Ba$_{2}$Pd$_{4}$ZnAs$_{3}$ (P$\bar{4}$m2), Pt$_\text{Pd}$ center (site 2 of 3), substitution level 1/16 by r2SCAN meta-GGA (remark: doubtful: the cells may differ in a second way, such as a distortion that only some of them made, so their differences needn't come from the stated change) → substitution energy 0.02 eV
YNb$_{2}$Pd$_{9}$ (I4/mmm), neutral V$_\text{Pd}$ center (site 4 of 4), supercell size: 24 atoms by AM05 → density of states within about 0.4 eV of the Fermi level 0.512 states/eV per atom